Crystal	Symmetry	Functional	Remark	Mixing enthalpy with respect to I4/mmm PbSe and I4/mmm GeSe [meV per atom]
PbGe<sub>3</sub>Se<sub>4</sub>	#139	DFT (LDA)	doubtful: the cell and its end members may not have kept one structure	51.38